| crystal | symmetry | theory | remark | result |
|---|---|---|---|---|
| Ir<sub>6</sub>CoFe<sub>2</sub> | P-31m | WC | - | DOS within ~0.2 eV of E<sub>F</sub> 1.041 states/eV per atom; spin polarization near E<sub>F</sub> -10.07 %; largest local spin magnetic moment μ<sub>spin</sub> 2.428 μ_B |
| RuMgO<sub>4</sub> | Pnc2 | MACE-MPA-0 (machine-learned potential) | without LO-TO splitting | highest phonon wavenumber at q = 0 (without LO–TO splitting) 668 1/cm |